Simulation summary

We ran HSE03 on PbZnSSe (No. 156) and found that its calculated minimum direct band gap is 1.900 eV.